First-principles data

rMS-RPBEl gives the (001) facet of Ru6Ta5Zr (No. 10) (6.8 Å film) (remark: doubtful: it includes the strain energy of another functional's geometry) a surface energy σ of 2.34 J m⁻². HSE06 predicts that the (100) surface of Ru2Co3 (C2/m) (10.9 Å film) (remark: doubtful: it includes the strain energy of another functional's geometry) has a surface energy σ of 2.35 J m⁻².